Computed values

Crystal, Symmetry, Functional, Remark, LuOH–LuOF mixing energy (R-3m endmembers as reference) [meV/atom]
Lu2O2HF, R3m, AM05, doubtful: it includes the strain energy of another functional's geometry, 14.92